DFT results

With r2SCAN+U, we obtain for Ni3O4 (C2/m) an elastic constant C<sub>11</sub> of 255 GPa, an elastic constant C<sub>12</sub> of 108 GPa, an elastic constant C<sub>13</sub> of 97.0 GPa, an elastic constant C<sub>22</sub> of 341 GPa, an elastic constant C<sub>23</sub> of 105 GPa and an elastic constant C<sub>33</sub> of 275 GPa.

With r2SCAN+U, we obtain for Zn2Cr2O7 (C2/c) an elastic constant C<sub>11</sub> of 41.4 GPa, an elastic constant C<sub>12</sub> of 39.4 GPa, an elastic constant C<sub>13</sub> of 44.7 GPa, an elastic constant C<sub>22</sub> of 155 GPa, an elastic constant C<sub>23</sub> of 79.4 GPa and an elastic constant C<sub>33</sub> of 150 GPa.

With r2SCAN, we obtain for Cu<sub>3</sub>Mo<sub>2</sub>O<sub>8</sub>(OH)<sub>2</sub> (#14) an elastic constant C<sub>44</sub> of 29.1 GPa, an elastic constant C<sub>55</sub> of 34.0 GPa, an elastic constant C<sub>66</sub> of 36.3 GPa, an elastic constant C<sub>15</sub> of 8.7 GPa, an elastic constant C<sub>25</sub> of 2.2 GPa and an elastic constant C<sub>35</sub> of 9.9 GPa.

Calculations on Ca<sub>2</sub>LaCu<sub>4</sub>Ga<sub>2</sub> (#12) with r2SCAN yield an elastic constant C<sub>11</sub> of 94.4 GPa, an elastic constant C<sub>12</sub> of 37.9 GPa, an elastic constant C<sub>13</sub> of 47.0 GPa, an elastic constant C<sub>22</sub> of 127 GPa, an elastic constant C<sub>23</sub> of 54.5 GPa and an elastic constant C<sub>33</sub> of 97.9 GPa.

Calculations on Mg<sub>2</sub>FeTeO<sub>6</sub> (#1) with r2SCAN+U yield an elastic constant C<sub>24</sub> of -7.1 GPa, an elastic constant C<sub>25</sub> of 4.7 GPa, an elastic constant C<sub>26</sub> of -2.6 GPa, an elastic constant C<sub>34</sub> of -1.2 GPa, an elastic constant C<sub>35</sub> of 6.6 GPa and an elastic constant C<sub>36</sub> of -3.6 GPa.

With r2SCAN, we obtain for La<sub>2</sub>CuAuAl<sub>6</sub> (#99) an elastic constant C<sub>11</sub> of 158 GPa, an elastic constant C<sub>12</sub> of 39.3 GPa, an elastic constant C<sub>13</sub> of 65.6 GPa, an elastic constant C<sub>33</sub> of 141 GPa, an elastic constant C<sub>44</sub> of 66.7 GPa and an elastic constant C<sub>66</sub> of 58.1 GPa.

Calculations on La<sub>6</sub>ZnSi<sub>2</sub> (#71) with r2SCAN yield an elastic constant C<sub>44</sub> of 24.7 GPa, an elastic constant C<sub>55</sub> of 22.5 GPa and an elastic constant C<sub>66</sub> of 20.0 GPa.

Calculations on GdCoSi (#129) with r2SCAN yield an elastic constant C<sub>11</sub> of 190 GPa, an elastic constant C<sub>12</sub> of 40.8 GPa, an elastic constant C<sub>13</sub> of 68.1 GPa, an elastic constant C<sub>33</sub> of 110 GPa, an elastic constant C<sub>44</sub> of 67.0 GPa and an elastic constant C<sub>66</sub> of 117 GPa.

Calculations on LaCuAl6 (P4/mmm) with r2SCAN yield an elastic constant C<sub>11</sub> of 122 GPa, an elastic constant C<sub>12</sub> of 48.8 GPa, an elastic constant C<sub>13</sub> of 63.1 GPa, an elastic constant C<sub>33</sub> of 154 GPa, an elastic constant C<sub>44</sub> of 60.9 GPa and an elastic constant C<sub>66</sub> of 49.0 GPa.

Calculations on V<sub>4</sub>Si<sub>2</sub>C (#55) with r2SCAN yield an elastic constant C<sub>44</sub> of 106 GPa, an elastic constant C<sub>55</sub> of 141 GPa and an elastic constant C<sub>66</sub> of 170 GPa.

Calculations on NbRu<sub>2</sub>Ir (#123) with r2SCAN yield an elastic constant C<sub>11</sub> of 440 GPa, an elastic constant C<sub>12</sub> of 241 GPa, an elastic constant C<sub>13</sub> of 242 GPa, an elastic constant C<sub>33</sub> of 423 GPa, an elastic constant C<sub>44</sub> of 221 GPa and an elastic constant C<sub>66</sub> of 212 GPa.

With r2SCAN+U, we obtain for V<sub>2</sub>O<sub>3</sub> (#15) an elastic constant C<sub>44</sub> of 108 GPa, an elastic constant C<sub>55</sub> of 107 GPa, an elastic constant C<sub>66</sub> of 84.9 GPa, an elastic constant C<sub>15</sub> of -5.7 GPa, an elastic constant C<sub>25</sub> of -11.8 GPa and an elastic constant C<sub>35</sub> of -5.9 GPa.